Computed values

| formula | case | functional | remark | VBM of the upper half of the slab vs. vacuum [eV] | conduction band edge of the slab's upper half on the absolute (vacuum) scale [eV] |
|---|---|---|---|---|---|
| anatase TiO₂(001) − 0.8 O/nm² + 0.8 S/nm² (exchange on the bare surface) | lateral cell area of 1.28 nm² | HSE06//r²SCAN+rVV10 | the starting surface has a lower form | -6.38 | -4.37 |
| hydroxylated monoclinic ZrO2(001), with 7.5 bridging OH per nm², after replacing 1.9 OH per nm² by Cl | 1.07 nm² cell | r²SCAN+rVV10 | - | -7.37 | -3.36 |
| initially clean TiO₂-terminated tetragonal SrTiO₃(001) slab with 14.9 HF per square nanometre adsorbed | lateral cell area of 1.21 nm² | r²SCAN+rVV10 | a rebuilt layer, which a real surface needn't reach | -6.55 | -4.49 |
| GaN(101̄0):F,H (one F per top Ga, one H per top N) with 1.0 N nm⁻² each swapped for 3 F | lateral cell area of 0.99 nm² | HSE06//r²SCAN+rVV10 | a rebuilt layer, which a real surface needn't reach | -8.65 | -5.17 |
| α-quartz SiO₂(0001), F coverage 9.7 nm⁻², following replacement of 2.1 O nm⁻² with 2 F per replaced O | lateral cell area of 1.44 nm² | r²SCAN+rVV10 | - | -9.61 | -2.06 |
| initially bare GaAs(110), after adsorbing 2.2 O per nm² | 1.35 nm² cell | r²SCAN+rVV10 | a rebuilt layer, which a real surface needn't reach; this method missed its lab check on level shifts | -5.07 | -3.86 |
| HBr/4H-SiC(112̄0) at 0.9 HBr nm⁻², from the clean surface | lateral cell area of 1.07 nm² | r²SCAN+rVV10 | this method missed its lab check on level shifts | -5.71 | -4.69 |
| rearranged form of fluorinated hexagonal La2O3(0001), with F | lateral cell area of 1.20 nm² | HSE06//r²SCAN+rVV10 | - | -7.08 | -0.87 |
| initially bare Si(111), with adatoms and rest atoms (2×2), after adsorbing 1.3 I per nm² | 1.53 nm² cell | HSE06//r²SCAN+rVV10 | a rebuilt layer, which a real surface needn't reach; r2SCAN+rVV10 missed its lab check on level shifts | -4.96 | -4.42 |
| AlN(0001), with OH on three in four of the top Al atoms and H2O on the rest, after adsorbing 2.0 HCl per nm² | 1.00 nm² cell | r²SCAN+rVV10 | a rebuilt layer, which a real surface needn't reach; the polar slab has an unscreened field; the starting surface has a lower form | -7.47 | -2.89 |
| hydroxylated α-Al2O3(1-102), with 4.1 terminal OH and 4.1 bridging OH per nm², after replacing 5.8 OH per nm² by F | lateral cell area of 1.22 nm² | HSE06//r²SCAN+rVV10 | a rebuilt layer, which a real surface needn't reach; the starting surface has a lower form | -8.31 | -2.10 |
| fluorinated rutile GeO2(110), with 5.6 terminal F and 5.6 bridging F per nm², after adsorbing 0.9 HF per nm² | 1.07 nm² cell | HSE06//r²SCAN+rVV10 | sensitive to the slab's thickness | -10.96 | -6.89 |